When a defect pair of W on the Hf site and Al on the Zr site in HfO4Zr (space group No. 7) (polar orthorhombic phase, Hf and Zr in alternate (001) planes, charge -1, spin 1, about C1 symmetry, nucleus: O with 1 W at 2.10 Å, 2 Zr at 2.15 to 2.27 Å and 1 Hf at 2.25 Å, 2.1 Å from the atom with the most spin) is calculated with hybrid DFT (HSE06), the ¹⁷O principal hyperfine coupling constant (smallest in magnitude) is 0.28 MHz, the ¹⁷O A-tensor eigenvalue of intermediate magnitude is -1.71 MHz, the ¹⁷O A-tensor eigenvalue of largest magnitude is 5.10 MHz and the core-polarisation term of the isotropic ¹⁷O HFCC is 1.33 MHz.

When a defect pair of an O monovacancy and Nb on the Hf site in monoclinic HfO2 (charge -3, spin 1, on the O site with 3 Hf at a mean 2.08 Å, about C1 symmetry, nucleus: O with 3 Hf at 2.07 to 2.15 Å, 2.83 Å from the atom with the most spin) is calculated with hybrid DFT (HSE06) (remark: the ground state is unsure), the ¹⁷O principal hyperfine coupling constant (smallest in magnitude) is -6.46 MHz, the ¹⁷O A-tensor eigenvalue of intermediate magnitude is -6.65 MHz, the ¹⁷O A-tensor eigenvalue of largest magnitude is -10.0 MHz and the core-polarisation term of the isotropic ¹⁷O HFCC is 0.67 MHz.